Calculated properties

At the PBE level, cubic CaLiPtSb (F-43m) shows a heat of formation of -0.55 eV atom⁻¹.
According to r2SCAN, orthorhombic BaCuO2 (Pnma) has a highest magnetic moment on any atom of 0.56 μ_B, a μ0M of 0.00 T and an energy advantage of parallel spin alignment over the best alternative arrangement of -3.8 meV per magnetic atom.
At the r2SCAN+U level, MnCr5O16 (P2/m) shows a density ρ of 3.23 g/cm3 and a ΔE vs. competing phases of 61 meV atom⁻¹.
According to the learned potential PET-OMat, at its own relaxed structure and not DFT's, orthorhombic BiNdSb2 (Pmmn) has a mean atomic volume of the MLFF-optimized structure of 31.08 A^3/atom, a formation energy from a machine learning potential at its own optimized geometries of -0.550 eV atom⁻¹ and a formation energy with respect to competing phases, with relaxations and energies from the same ML interatomic potential of 50 meV atom⁻¹.
According to r2SCAN+rVV10, orthorhombic As2CoK2 (Cmcm) has a heat of formation of -0.30 eV atom⁻¹.
At the HSE06 level, monoclinic AsBiCs2Zr (C2/m) shows a calculated minimum direct energy gap of 0.92 eV.
According to r2SCAN+rVV10, rhombohedral B2KNbO6 (R-3) has a calculated minimum direct energy gap of 3.21 eV.
At the r2SCAN level, hexagonal NiSnY (P-62m) shows a G of 58 GPa and a Young's modulus E of 147 GPa.
According to r2SCAN, trigonal Ge4MnTe5 (P3m1) has a highest magnetic moment on any atom of 4.04 μ_B, a μ0M of 0.00 T and an energy advantage of parallel spin alignment over the best alternative arrangement of -356 meV per magnetic atom.
According to PBE, EuPtIn (Pnma) has a V/N of 23.8 A^3/atom.
According to r2SCANh, rhombohedral O3RbTa (R3m) has a heat of formation of -2.84 eV atom⁻¹.
According to r2SCAN+rVV10, monoclinic In2MgSe4 (P21/m) has a density ρ of 4.93 g/cm3, a ΔE vs. competing phases of 25 meV atom⁻¹ and an energy of cohesion of 3.45 eV atom⁻¹.
At the r2SCAN+U level, Na2CoTcO4 (P2/m) shows a density ρ of 5.08 g/cm3 and a ΔE vs. competing phases of -3 meV atom⁻¹.
According to r2SCAN, monoclinic IrNi2Re2 (P21/m) has a V/N of 12.9 A^3/atom.
At the r2SCAN+rVV10 level, tetragonal AsSbU (P4/nmm) shows a highest magnetic moment on any atom of 1.99 μ_B, a μ0M of 0.00 T and a Fermi-level spin polarization magnitude of 0.0 %.
At the r2SCAN level, Sm4Sc22Au7 (R-3) shows a V/N of 23.4 A^3/atom.
According to HSE06, monoclinic Bi2O2Se (C2/m) has a calculated electronic band gap of 1.62 eV.
At the r2SCAN level, hexagonal FLuSe (P63/mmc) shows a magnetization M of 0.00 μ_B/atom.
According to r2SCAN, orthorhombic O6TeWZn (I222) has a G of 16.6 GPa and a Young's modulus E of 43 GPa.
According to r2SCAN, rhombohedral Lu2Zn17 (R-3m) has a density ρ of 8.43 g/cm3, a ΔE vs. competing phases of -25 meV atom⁻¹, an energy of cohesion of 2.01 eV atom⁻¹ and a density of states at the Fermi level of 0.21 per eV per atom.
According to r2SCAN, Cr3Zr4S8 (P-3m1) has a magnetization M of 0.77 μ_B/atom.
According to r2SCAN+rVV10, Fr2Rb2OBr2 (I4/mmm) has a density ρ of 4.87 g/cm3 and a ΔE vs. competing phases of 8 meV atom⁻¹.
At the r2SCAN+U level, orthorhombic GeK2O3 (Cmc21) shows a density ρ of 3.05 g/cm3. In experiments on GeK2O3 (phase not stated), the density is 3.4 g/cm³ (294.65 K).
At the r2SCAN+U level, cubic Cs2F6FeLi (Fm-3m) shows a density ρ of 4.68 g/cm3 and a ΔE vs. competing phases of 40 meV atom⁻¹.
At the DD-r2SCANH with spin-orbit coupling level, ilmenite-type O3TiZn shows a difference between the lowest direct and fundamental band gaps (E_dir − Eg) in DD-r2SCANH of 0.02 eV.
At the r2SCAN level, δ-CMo shows a compression modulus of 349 GPa.
According to HSE06, trigonal ClCuLu2Se3 (P3m1) has a calculated minimum direct energy gap of 2.38 eV.
At the r2SCAN+rVV10 level, monoclinic BiBrMnSe2 (C2/m) shows a highest magnetic moment on any atom of 4.42 μ_B, a μ0M of 0.00 T and an energy advantage of parallel spin alignment over the best alternative arrangement of -26 meV per magnetic atom.
At the r2SCAN level, orthorhombic BC5La (C2221) shows a heat of formation of -0.27 eV atom⁻¹.
At the r2SCAN level, tetragonal CsOH·2H2O (I4mm) shows a calculated electronic band gap of 5.52 eV.
At the PBE level, tetragonal BaMnSb2 (I4/mmm) shows a density ρ of 5.94 g/cm3, a ΔE vs. competing phases of 20 meV atom⁻¹, an energy of cohesion of 3.33 eV atom⁻¹ and a density of states at the Fermi level of 0.16 per eV per atom.
According to r2SCAN, ScZrN2 (P4/mmm) has a G of 180 GPa and a Young's modulus E of 432 GPa.